First-principles data

With scalar-relativistic r2SCAN, we obtain for the isolated neutral Li–O diatomic system (lowest electronic state found, relative to the separate atoms) (remark: not checked against measurements) a pair interaction energy at an interatomic distance of 0.6 Å of 40.20 eV, a pair interaction energy at an interatomic distance of 0.7 Å of 26.36 eV, a pair interaction energy at an interatomic distance of 0.8 Å of 16.43 eV, a pair interaction energy at an interatomic distance of 0.9 Å of 8.958 eV, a pair interaction energy at an interatomic distance of 1 Å of 3.904 eV and a pair interaction energy at an interatomic distance of 1.1 Å of 0.680 eV.
Calculations on the gas-phase reaction GeMe3(NH2) → GeMe3 + NH2 with ωB97M(2)//PBE0-D3(BJ) (remark: not checked against measurements) yield a bond strength as the dissociation enthalpy at T = 298 K of 378.6 kJ mol⁻¹.
With r2SCAN, we obtain for rock-salt TiC (space group Fm-3m) (remark: not checked against measurements) a ρ₀λ figure of merit in the constant-mean-free-path approximation of 23.3 ×10⁻¹⁶ Ω m².
With rev-vdW-DF2, we obtain for C2H5 adsorbed on Si-terminated hexagonal MoSi2(10-11) a shortest C–Si bond length between adsorbate and surface of 1.91 Å, a C-H bond length of the adsorbed species of 1.10 Å and a d_C–C of the adsorbed species of 1.53 Å.